Simulation summary

Crystal	Symmetry	System	Functional	Substitution energy [eV]
hexagonal digallium trisulfide	P6$_1$, hexagonal	Ti on the Ga site (site 1 of 2), site fraction 1/12	r²SCAN	-1.11